First-principles data

ordered In0.625Ga0.375As [P3m1], point defect Si_Ga, 1-in-6 replacement by GGA-PBEsol -> theoretical E_LUMO − E_HOMO 0.000 eV